Formula; Symmetry; Case; Method; Remark; Result
Ag₄Cu₃ intermetallic; C2/m, #12; -; TM; doubtful: it includes the strain energy of another functional's geometry; ΔHf 0.08 eV per atom
Zr₈Au₄Zn₃Hg intermetallic; Immm, #71; -; PET-OMAD-S (machine-learned potential); -; V/N 18.6 A^3/atom
anti-NiAs-type niobium(III) nitride; -; H_N, 1 in 18; HSE; -; DOS within ~0.4 eV of EF 0.199 states/eV per atom
MoNi₂ intermetallic; Cmcm, #63; -; r²SCAN; -; ΔHf -0.05 eV per atom
MoTlOI₄; C2, #5; freestanding sheet, 1 layer; TASK; not the ground state; largest local magnetic moment (spin contribution) 1.033 Bohr magnetons
FeIr₂ intermetallic; C2/m, #12; (100) face, 9.3 Å film; LDA; not the ground state; "DOS within ~0.2 eV of EF 1.344 states/eV per atom; spin polarization ratio near the Fermi energy 1.81 %; largest local magnetic moment (spin contribution) 2.323 Bohr magnetons"
Cd₆SSe₄Te; C2, #5; (100) face, 12.9 Å film; r²SCAN; -; conduction band minimum below the vacuum level 4.32 eV
ScSb3Se6; P1; neutral Sc-on-Sb antisite (site 3 of 3), 30-atom cell, from the pure elements; rVV10; -; E_form -3.43 eV